First-principles data

Ba₄C₃Sn (P2₁/m) was studied in r2SCAN meta-GGA, where its volume equals 30.2 Å^3/atom.
CrHo₂O₂S₄ (P2₁/c) was studied in r²SCAN+rVV10, where its volume equals 16.1 Å^3/atom.
BaO₅Zn₄ (Cmc2₁) was studied in r2SCAN meta-GGA, where its volume equals 13.7 Å^3/atom.
MoO₅Sc₂ (P2₁/c) was studied in r2SCAN meta-GGA, where its volume equals 11.3 Å^3/atom.